{"compound": "RhPt2Zn", "space_group": "I4/mmm", "method": "DFT (PBEsol)", "calculated bandgap [eV]": 0.00}
{"compound": "BaSi2", "space_group": "No. 191", "system": "point defect Li_Si, on 1 of 24 sublattice sites", "method": "DFT (PBEsol)", "density of states N(E) averaged over approximately E_F ± 0.4 eV [states/eV per atom]": 0.471}